Simulation summary

crystal & system & method & remark & vacuum level shift relative to the unmodified surface, referenced to the electrostatic potential deep in the slab [eV] \\
\hline
rearranged bare (0001) surface of β-Si$_3$N$_4$ after bromine replaces 2.7 nitrogen atoms per square nanometer in a ratio of 3 Br to one N & A = 1.50 nm² per surface cell & HSE06//r²SCAN+rVV10 & a rebuilt layer, which a real surface needn't reach & 0.04 \\
Ge(110), with one H on each top Ge atom, after adsorbing 1.5 O per nm² & 1.36 nm² cell & rev-vdW-DF2//r²SCAN+rVV10 & r2SCAN+rVV10 missed its lab check on level shifts & 0.26 \\
Si(111)(2×2) + 3.9 I/nm², adsorbed on the bare adatom–rest-atom surface & A = 1.53 nm² per surface cell & r²SCAN+rVV10 & a rebuilt layer, which a real surface needn't reach; this method missed its lab check on level shifts & 0.24 \\
(1-102) surface of α-Al$_2$O$_3$ with 6.6 HBr per nm² adsorbed on the clean surface & A = 1.22 nm² per surface cell & rev-vdW-DF2//r²SCAN+rVV10 & a rebuilt layer, which a real surface needn't reach & 1.68 \\
reconstructed hydroxylated tetragonal SrTiO$_3$(001), SrO-terminated, with OH bridging two Sr and lattice OH, after replacing 3.3 OH per nm² by Cl & A = 1.21 nm² per surface cell & rev-vdW-DF2//r²SCAN+rVV10 & - & 2.54 \\